Calculated properties

According to DFT-HSE06, TaCoCuAl (P4mm, no. 99) has a density of states within about 0.4 eV of the Fermi level of 0.410 states/eV per atom. At the DFT-HSE06 level, a Na dopant on a Pt site in L12 PtCu₃ (with 12.5% sodium) shows a density of states within about 0.4 eV of the Fermi level of 0.207 states/eV per atom.